## cubic MnPd (space group Pm-3m, no. 221)
DFT (r2SCAN) results
remark: in its own antiferromagnetic order
magnetic moment: 0.0 Bohr magnetons per atom